First-principles data

According to DFT (PBEsol), a (001)-cut slab of SrMgZn (~8 Å thick, indexed on the ordered crystal's axes, outermost Sr replaced by Ca) (remark: doubtful) has a workfunction of 2.6 eV.
According to r2SCAN+D3(BJ), the (11-20) surface of Au2CuSn3 (space group P6322) (11.1 Å film) has a workfunction of 4.5 eV.
According to DFT (PBEsol), a La-for-Ce substitution in a sheet of CeH₂P₂O₆ (on 1 of 4 sublattice sites) has a workfunction of 6.9 eV.
At the DFT (PBEsol) level, a (001) film of Mg2YNi (about 12 Å thick (on the ordered crystal's own axes), with In for the outermost Mg) shows a workfunction of 4.0 eV.
At the optB88-vdW level, ZrTaC₂(010) surface (space group Pmmn) (slab thickness = 4.6 Å) shows a workfunction of 3.2 eV.
According to r2SCAN meta-GGA, Ti₄TaMn(010) surface (space group C2/m) (slab thickness = 6.6 Å) has a workfunction of 4.5 eV.
According to r2SCAN meta-GGA, a (11-20)-cut slab of Y₂CuAs₂ (≈8-Å-thick layer, indices in the ordered crystal's lattice basis) has a workfunction of 3.7 eV.
According to SG4, Ta₂Nb₅Co₆(10-11) surface (space group R-3m) (slab thickness = 12.6 Å) has a workfunction of 4.2 eV.
At the DFT-LDA level, Ir₃PtAl₄(110) surface (space group P4/mmm) (slab thickness = 10.3 Å) shows a workfunction of 5.1 eV.
According to BEEF-vdW, S substituting for N (3-fold site) in a sheet of W2N3 (1 in 21) (remark: doubtful) has a workfunction of 7.3 eV.
At the HSE06 hybrid DFT level, Ti₂In(001) surface (space group Cmcm) (slab thickness = 12.0 Å) shows a workfunction of 4.4 eV.
According to DFT (PBEsol), CsUAgSe₃(110) surface (space group Cmcm) (slab thickness = 12.1 Å) has a workfunction of 3.8 eV.
At the HSE06 hybrid DFT level, the (0001) surface of Ag2CuAl2 (space group R-3m) (10.7 Å film) (remark: doubtful) shows a workfunction of 4.6 eV.
At the HSE06 hybrid DFT level, a sheet of PdZrWSe6 (remark: doubtful) shows a workfunction of 5.7 eV.
According to GAM, Y₂Ir₃Ga(10-10) surface (space group P6₃/mmc) (slab thickness = 14.2 Å) has a workfunction of 3.4 eV.
According to BEEF-vdW, a (001)-cut slab of NiBiSe (~9 Å thick, outermost Bi replaced by In) has a workfunction of 4.4 eV.
At the DFT-LDA level, the (001) surface of BaIn4Bi2 (space group P42/mnm) (8.0 Å film) shows a workfunction of 3.5 eV.
At the DFT (PBEsol) level, TiAuAl(110) surface (space group I4mm) (slab thickness = 8.3 Å) shows a workfunction of 4.4 eV.
According to LAK, a Li-for-Ge substitution (3-fold site) in a sheet of ordered GeSe₀.₅Te₀.₅ (Li doping level: 25%) (remark: doubtful) has a workfunction of 4.7 eV.
According to r2SCAN meta-GGA, the (10-10) surface of W2Fe3P (space group P63/mmc) (12.3 Å film) has a workfunction of 4.7 eV.
At the r2SCAN meta-GGA level, the (110) surface of Ta2Nb2CrN5 (space group I4mm) (6.5 Å film) (remark: not the ground state; doubtful: the cell's symmetry or starting geometry may have kept it from a lower structure) shows a workfunction of 2.7 eV.
According to r2SCAN meta-GGA, a (100) film of CaNi2Ga2 (about 8 Å thick, with Eu for the outermost Ca) has a workfunction of 3.8 eV.
At the DFT (PBEsol) level, the (10-11) surface of hcp Ni (space group P63/mmc) (9.4 Å film) shows a workfunction of 5.1 eV. Measurements on Ni (Fm-3m) find a work function of 5.15 eV (clean metal electrode).
At the r2SCAN+rVV10 level, Zr₅TiZn₆(010) surface (space group Cmmm) (slab thickness = 20.7 Å) shows a workfunction of 4.0 eV.
At the HSE06 hybrid DFT level, the (10-10) surface of ZrCu2Sn (space group P63/mmc) (3.7 Å film) shows a workfunction of 3.7 eV.
According to HSE06 hybrid DFT, the (010) surface of Zr2Ti3Ge4 (space group P21/c) (10.3 Å film) has a workfunction of 3.3 eV.
At the r2SCAN meta-GGA level, Mn₆CN₂(11-20) surface (space group P-31m) (slab thickness = 9.4 Å) (remark: doubtful) shows a workfunction of 3.5 eV.
According to optPBE-vdW, ZrPtGe(11-20) surface (space group P6₃mc) (slab thickness = 8.6 Å) has a workfunction of 4.6 eV.
At the HISS level, In₃Te₂(11-20) surface (space group R-3m) (slab thickness = 8.6 Å) shows a workfunction of 4.3 eV.
According to DFT (PBEsol), Zr₃Pd₅(110) surface (space group P4/mmm) (slab thickness = 12.2 Å) has a workfunction of 4.1 eV.
According to DFT (PBEsol), Ca₂Pd₂Bi(100) surface (space group C2/c) (slab thickness = 19.4 Å) has a workfunction of 3.0 eV.
At the DFT-LDA level, Cu₂Al(11-20) surface (space group P-3m1) (slab thickness = 8.2 Å) shows a workfunction of 4.9 eV.